CdHgTe2 (R3m, No. 160) was studied in PBEsol, where its mean atomic volume equals 34.2 Å3/atom.